{"formula": "CH₂/NbSi₂(101̄2) (Si termination, CH₃ precoverage 7.8 nm⁻²)", "case": "in-plane cell area 1.53 nm²", "xc": "optB88-vdW//rev-vdW-DF2", "remark": "the same calculation in rev-vdW-DF2 missed its lab check on clean surfaces; the surface itself rearranges; an adsorbed state may be short-lived; may include a further rebuilding of the surface", "formation energy relative to CH₄(g) and H₂(g) [eV]": 1.09, "coverage-induced change in adsorption energy from the clean surface (positive if weaker) [eV]": 0.63}
{"formula": "nitrogen incorporated in place of oxygen in an amorphous Ga-Zn-O network (Ga-to-Zn ratio of 1 to 1)", "case": "for E_F at the conduction band minimum and ½N₂ and ½O₂ reservoirs, at the oxygen site formerly bound to gallium at 1.86 and 1.87 Å and zinc at 1.93 Å", "xc": "DD-PBE0", "remark": "a learned potential made the glass; not checked against measurements, and a related check on crystals missed; one site in one model", "formation energy at charge +1 [eV]": 7.26, "formation energy at charge -1 [eV]": 2.83}
{"formula": "interstitial Zn near the interface of amorphous Al2O3 on amorphous InGaZn4O7", "case": "0.7 Å into the amorphous Al2O3 from interface 1, bonded to 4 O at charge +2, Fermi level at the VBM of amorphous InGaZn4O7, against hcp Zn", "xc": "HISS", "remark": "one site in one model; includes a wider rearrangement of the stack; not converged with the cell's size; a hybrid's energy for a metal is a doubtful reference; not checked against measurements", "formation energy of the defect with charge q = +2 [eV]": -6.55}
{"formula": "incoming O atom adsorbed on Rh(211) with 2.8 CH₂CHCH₂ per nm² already on the surface", "case": "in-plane cell area 1.07 nm²", "xc": "rev-vdW-DF2", "remark": "this method missed its lab check on clean surfaces; the layer rearranges into a higher form than its reference, and a lower one may exist", "formation energy relative to H₂O(g) and H₂(g) [eV]": 0.43, "coverage-induced change in adsorption energy from the clean surface (positive if weaker) [eV]": 0.33}